Simulation summary

LC-ωPBE-D3(BJ)/SMD//B3LYP-D4 gives the aqueous oxidation of the Ge-Te bond of GeH2(OH)-TeGeH3 (a cluster model of GeTe) by H2O2 (3 further explicit waters, etchant at 1 mol/L, an alternative to the lowest path found, multistep oxidation) (remark: this method missed its lab check) a ΔG‡(25 °C, largest rise from reactants or any earlier minimum) of 145.2 kJ mol⁻¹.